Formula, Symmetry, System, Method, Cleavage energy Ecl [J/m²]
Sn3VSSe7, No. 6, "sheet, 2 layers", rVV10, 0.39
TiZr2HfS8, No. 6, "sheet, 1 layer", PET-MAD-S 1.6+D3(BJ) (machine-learned potential), 0.37
SnSi4C3Ge2, No. 44, "sheet, 1 layer", r²SCAN+rVV10, 0.34
Mo2S2SeTe, No. 6, "sheet, 2 layers", MACE-MPA-0+D3(BJ) (machine-learned potential), 0.56
InGa3TeSe3, Cm, "sheet, 1 layer", rVV10, 0.31
C3NH5Br, P-1, "sheet, 2 layers", HSE06+D3, 0.25
W2S3Te, No. 10, "sheet, 1 layer", HSE06+D3, 0.36
TlF, Pbcm, "sheet, 2 layers", rev-vdW-DF2, 0.24
AlInS3, No. 12, "sheet, 1 layer", r²SCAN+D3(BJ), 0.28
V2MgO2F8, No. 12, "sheet, 1 layer", r²SCAN+rVV10, 0.16
SbP, No. 160, "sheet, 1 layer", r²SCAN+D3(BJ), 0.50
TaVCSe2, No. 156, "sheet, 1 layer", r²SCAN+D3(BJ), 0.54
SrO4Cl2, Ccce, "sheet, 1 layer", SevenNet-l3i5+D3(BJ) (machine-learned potential), 0.38
WMoS3Se, Pmn21, "sheet, 3 layers", HSE06+D3, 0.39
GeP, No. 160, "sheet, 1 layer", rVV10, 0.38
Sn3Hf2S9Se, No. 8, "sheet, 2 layers", PET-MAD-S 1.6+D3(BJ) (machine-learned potential), 0.33